Computed values

With r2SCAN, we obtain for In-doped wurtzite AlN with In on 16.7% of cation sites ((0001) film at +1% biaxial strain, one quasi-random Al40In8N48 cell) (remark: the same calculation in r2SCAN+rVV10 missed its lab check) a thickness-mode electromechanical coupling coefficient kt² of 7.0 %.
Calculations on AlN (wurtzite), Zn content 8.33% and Zr content 8.33% of cation sites ((0001) film at +1% biaxial strain, one quasi-random Al40Zn4Zr4N48 cell) with LDA (remark: the same calculation in r2SCAN+rVV10 missed its lab check) yield a thickness-mode electromechanical coupling coefficient kt² of 13.2 %.